Computed values

formula & system & theory & remark & shortest Hf–O bond length [Å] & largest bonded Hf–O distance [Å] & d(Hf–N_ads) [Å] \\
\hline
clean ($\bar{1}$11) face of HfO$_2$ in the monoclinic phase & surface Hf atom (bonded to 6 O, and to N of the adsorbate; 1.3 Å below the adsorbate-free surface's top heavy atom) beside reacted trisilylamine (split into SiH3 (on O) and H6NSi2 (on Hf)), coverage 0.76 per nm² & r²SCAN+rVV10 & other products may be lower & 2.06 & 2.31 & 2.16 \\